Computed values

Ni4Rh5 [I4/mmm] by DFT-r2SCAN → plasma frequency 4.94 eV, rms Fermi velocity 3.47 ×10⁵ m/s, resistivity times mean free path 8.30 ×10⁻¹⁶ Ω m², lowest plasma frequency 4.83 eV, highest plasma frequency 5.15 eV, resistivity times mean free path along best axis 7.32 ×10⁻¹⁶ Ω m²
orthorhombic Ir2NiSc3 [Cmmm] by DFT-r2SCAN → plasma frequency 4.88 eV, rms Fermi velocity 5.96 ×10⁵ m/s, resistivity times mean free path 13.0 ×10⁻¹⁶ Ω m², lowest plasma frequency 3.47 eV, highest plasma frequency 5.54 eV, resistivity times mean free path along best axis 10.2 ×10⁻¹⁶ Ω m²
TaNb4Zn [P4/mmm] by DFT-r2SCAN → plasma frequency 5.34 eV, rms Fermi velocity 4.47 ×10⁵ m/s, resistivity times mean free path 8.47 ×10⁻¹⁶ Ω m², lowest plasma frequency 3.87 eV, highest plasma frequency 5.95 eV, resistivity times mean free path along best axis 6.91 ×10⁻¹⁶ Ω m²
hexagonal nickel monogermanide [P63/mmc] by DFT-r2SCAN → plasma frequency 7.37 eV, rms Fermi velocity 8.04 ×10⁵ m/s, resistivity times mean free path 7.64 ×10⁻¹⁶ Ω m², lowest plasma frequency 5.92 eV, highest plasma frequency 8.00 eV, resistivity times mean free path along best axis 6.46 ×10⁻¹⁶ Ω m²
orthorhombic Ba2CaMg [Imm2] by DFT-r2SCAN → plasma frequency 2.06 eV, rms Fermi velocity 3.29 ×10⁵ m/s, resistivity times mean free path 41.1 ×10⁻¹⁶ Ω m², lowest plasma frequency 1.77 eV, highest plasma frequency 2.46 eV, resistivity times mean free path along best axis 31.8 ×10⁻¹⁶ Ω m²
monoclinic AlGa8Zn2 [C2/m] by DFT-r2SCAN → plasma frequency 6.32 eV, rms Fermi velocity 9.58 ×10⁵ m/s, resistivity times mean free path 12.6 ×10⁻¹⁶ Ω m², lowest plasma frequency 5.16 eV, highest plasma frequency 7.85 eV, resistivity times mean free path along best axis 8.67 ×10⁻¹⁶ Ω m²
tetragonal ScSiSm [I4/mmm] by DFT-r2SCAN → plasma frequency 2.19 eV, rms Fermi velocity 2.92 ×10⁵ m/s, resistivity times mean free path 32.3 ×10⁻¹⁶ Ω m², lowest plasma frequency 1.57 eV, highest plasma frequency 2.45 eV, resistivity times mean free path along best axis 25.9 ×10⁻¹⁶ Ω m²
rhombohedral Ag2Al7La3 [R-3m] by DFT-r2SCAN → plasma frequency 3.33 eV, rms Fermi velocity 4.62 ×10⁵ m/s, resistivity times mean free path 23.2 ×10⁻¹⁶ Ω m², lowest plasma frequency 2.81 eV, highest plasma frequency 3.57 eV, resistivity times mean free path along best axis 20.0 ×10⁻¹⁶ Ω m²